DFT results

NaI·H2O in Pmma; r2SCAN+rVV10 shifted to the HSE06 gap; refractive index at 589 nm (along a) 1.71; refractive index at 589 nm (along b) 1.77; refractive index at 589 nm (along c) 1.77
As2 Hf1 Rh7 in I4/mmm; r2SCAN; mean Bader basin volume (Hf) 11.8 Å³; mean Bader basin volume (Rh) 16.4 Å³; mean Bader basin volume (As) 13.2 Å³
C16H18ClNO in P-1; r2SCAN+rVV10; hole mass (at 11° from a) 6.6 m_e; hole mass (at 13° from the normal to the ac plane) 42 m_e
In3 Mg6 Ni1 in Pnnm; r2SCAN; colour CIELAB (L*) 90; colour CIELAB (a*) -1; colour CIELAB (b*) 0.00; colour CIELAB (C*) 1
Pd3Pt4Zn2 in C2/m; r2SCAN; nearest neighbours (Pd–Zn) 2.61 Å; nearest neighbours (Pt–Zn) 2.66 Å; nearest neighbours (Pt–Pt) 2.68 Å
Pd1 Rh3 Sb2 in Pmc21; r2SCAN; unscreened plasma energy of free electrons 2.70 eV; least unscreened plasma energy over polarisations 2.07 eV; lowest plasmon 20.87 eV; plasmonic quality −ε1/ε2 at 633 nm 0.03; sunlight absorbed by an opaque piece 45 %; daylight through a 10 nm film 24 %
As1 Ni4 Y1 in Cmmm; r2SCAN; interband ε2 (0.5 eV) 94; interband ε2 (0.75 eV) 59; interband ε2 (1 eV) 41; interband ε2 (1.25 eV) 28; interband ε2 (1.5 eV) 19; interband ε2 (2 eV) 13
LiScCr2O8 in I-4m2; r2SCAN with spin–orbit coupling; valence spin splitting 0.00 meV; conduction spin splitting 0.00 meV
CuInZrSeS2 in Cmcm; r2SCAN; nearest neighbours (Cu–S) 2.27 Å; nearest neighbours (Cu–Se) 2.45 Å; nearest neighbours (Zr–S) 2.60 Å; nearest neighbours (In–S) 3.21 Å
BaPtO3 (barium platinate) in C2/m; r2SCAN; volume 15.4 Å³ per atom
F2 O3 Sr2 Ti1 in P4/nmm; r2SCAN; gap slope with pressure 28.1 meV/GPa; theoretical gap slope with log volume -2.74 eV; theoretical least direct gap slope with log volume -2.55 eV; hydrostatic bulk modulus 97.7 GPa
Cu2 Pt1 Ti1 Zn1 in P21/m; r2SCAN; nearest neighbours (Cu–Cu) 2.56 Å; nearest neighbours (Ti–Cu) 2.59 Å; nearest neighbours (Pt–Zn) 2.61 Å